Calculated properties

AlGaInN4Sc (Imma, No. 74) / DFT (PBEsol) / mass per unit volume: 6.260 g/cc / mean nearest-neighbor separation: 2.126 Å / unit-cell parameter a: 6.137 Å / b: 6.225 Å / c-axis length: 8.679 Å / mean interatomic distance between aluminum and its 6 nearest neighbouring atoms: 2.085 Å